First-principles data

| crystal | symmetry | system | functional | remark | result |
|---|---|---|---|---|---|
| electron-impact fragmentation of FNO gas into the cation NF⁺ and the atomic anion O⁻ | - | - | r2SCAN-D4//ωB97X-D3(BJ) | not checked against measurements | thermochemical threshold energy at 0 K 16.71 eV |
| the asymmetric 33.6° grain boundary (-2 -13 5)/(-3 -3 2) (Σ33) in bcc Ta | - | - | RPBE | not checked against measurements; a lower structure may exist | grain boundary energy 1.25 J/m² |
| A15 Mo3Ge | Pm-3n | r2SCAN structure | DFT-HSE06 | - | product ρλ of resistivity and mean free path (constant mean free path) 9.43 ×10⁻¹⁶ Ω m² |
| the Σ11 (110) twist grain boundary in bcc W | - | - | DFT-PBEsol | the same calculation in r2SCAN missed its lab check | grain boundary energy 1.359 J/m² |
| isolated system of one neutral magnesium atom and one neutral thallium atom | - | lowest state identified, spin-unrestricted SCF | scalar-relativistic LDA | unlike r2SCAN's | net number of unpaired spins (1.8 Å apart) 1 |
| anatase TiO2 with 1 Gd for Ti and 1 interstitial H in 8 formula units | - | lowest arrangement found, stress-free, space group P1, the ideal anatase cell's axes a ≤ b | PBEsol on r2SCAN+rVV10 geometries | not checked against measurements | mean Born effective charge of O along a -2.85 e; mean Born effective charge of O along b -3.04 e; mean Born effective charge of O along c -2.66 e; mean Born effective charge of H along a 0.32 e; mean Born effective charge of H along b 0.86 e; mean Born effective charge of H along c 0.38 e |
| gaseous Pt(CO)2(PH3) | - | name: dicarbonyl(phosphine)platinum | binary-encounter-Bethe (BEB) theory on Hartree-Fock orbitals with an ωB97M-V threshold | not checked against measurements; Hartree-Fock's electronic state may differ from DFT's | electron-impact ionization rate coefficient (Maxwellian electrons, kT = 2 eV) 5.2e-16 m³/s; electron-impact ionization rate coefficient (Maxwellian electrons, kT = 3 eV) 3.6e-15 m³/s; electron-impact ionization rate coefficient (Maxwellian electrons, kT = 5 eV) 2.1e-14 m³/s; electron-impact ionization rate coefficient (Maxwellian electrons, kT = 10 eV) 1.1e-13 m³/s |
| F atom elimination upon electron attachment to isolated GaF3(CO) yielding GaF2(CO)⁻ as fragments held weakly together | - | - | ωB97M-V//ωB97X-D3(BJ) | not checked against measurements | thermochemical threshold energy at 0 K 2.45 eV |
| RhH(CO)2* + H* -> Rh(CO)2* + H2* on Rh (111) | - | - | rev-vdW-DF2 | this method missed its lab check; the barrier may be too low, as DFT didn't follow the whole path | activation barrier from the separately adsorbed reactants 1.14 eV |
| Fd-3m Ge_(1−x)Sn_x with x = 1.85% (8.1×10²⁰ substitutional Sn atoms per cm³) | - | periodic arrangement of neutral dopant atoms, undoped bulk r2SCAN cell dimensions, without spin-orbit coupling, E_CBM evaluated at L | LAK on r2SCAN geometries | not checked against measurements | band velocity relative to the undoped band's (corrected for the array's band folding, conduction band, at the level that one electron per dopant would reach) 1; spectral weight kept by the unfolded band (conduction band, at the level that one electron per dopant would reach) 99 %; share of the band on Sn (conduction band, at the level that one electron per dopant would reach) 1.5 %; share of the band on the replaced atom before doping (conduction band, at the level that one electron per dopant would reach) 1.9 % |
| Cu2O(100) slab with 5.6 bridge-bonded OH per nm² (native Cu oxide model) | - | reaction O-H* + Ru(C6H6)(chd) → O-Ru(C6H6)(chd·H)* (Ru(C6H6)(chd) = (benzene)(1,3-cyclohexadiene)ruthenium), 1.43 nm² slab cell, gas phase at 10 Pa | transition-state theory on rev-vdW-DF2//r2SCAN+rVV10 | this method missed its lab check on sticking probabilities; a lower path may exist; with estimated vibrations | log10 of the rate constant of the reaction from the adsorbed state in s⁻¹ (250 °C) -1.0 |
| 5-layer stack of WS2 in AbA BcB CaC AcA CbC stacking | - | registry given bottom first, anions in caps | optB86b-vdW | not checked against measurements | lattice constant (fixed at the lone layer's) 3.168 Å; interlayer binding energy (per interface) 25.18 meV/Å²; electrostatic potential step (vacuum above minus below) -172.6 mV; out-of-plane 2D polarization (positive upward) -1.528 pC/m |
| a Si dangling bond (backed by three Si) near the interface of HfO2 on Si(001) | - | 0.6 Å into the Si from interface 1, the upper (001) face of Si against HfO2, total charge +1, reaction: Si-H + H in a bond of the channel → bare Si + H2 | HISS | one path at one site in one model; the same calculation in HSE06 missed its lab check | forward barrier 2.86 eV; reverse barrier 2.08 eV; reaction energy (final less initial state) 0.77 eV |
| aqueous cleavage of the Si-N bond of Si(OH)3-NHSiH3 (a cluster model of silicon nitride) by water (helped by acetic acid) | - | 3 additional explicit H₂O, etchant at 1 mol L⁻¹, associative reaction path | ωB97M-V/SMD//B3LYP-D4 | this method missed its lab check; ωB97M-V's Si-N barriers are far below those from measured etch rates | Gibbs energy barrier at 25 °C (largest rise from the reactants or any minimum reached first) 46.8 kJ/mol; log10 of the Eyring rate per bond in s⁻¹ (25 °C, 1 mol/L of etchant) 4.6; log10 of the second-order Eyring rate constant per bond in L mol⁻¹ s⁻¹ (25 °C, dilute limit) 4.6 |
| TaN(100) (cubic, clean, distorted) | - | C atom (bonded to O and Mo, and to 2 Ta of the surface; one of 2 alike) of intact adsorbed Mo(CO)6, surface concentration Γ = 0.65 nm⁻² | RPBE ΔSCF on r2SCAN+rVV10 geometries | not checked against measurements; the thin slab distorts; the surface is metastable, as it has a lower form; the slab is probably too thin, so it may be 0.4 eV off | core-level C 1s binding-energy shift (relative to C bonded to O and Mo in gaseous hexacarbonylmolybdenum, after adding the adsorbate-free surface's work function) -5.51 eV |
| the gas-phase reaction SiH3Me + H2O → SiH3(OH) + CH4 | - | - | CCSD(T)//PBE0-D3(BJ) | - | reaction enthalpy at 298 K -87.2 kJ/mol |